Calculated properties

Formula & Symmetry & System & Functional & Volume per atom [A^3/atom] \\
\hline
rhombohedral InGaNAs & R3m, No. 160 & -1% [0001] uniaxial strain & SevenNet-l3i5 (machine-learned potential) & 19.5 \\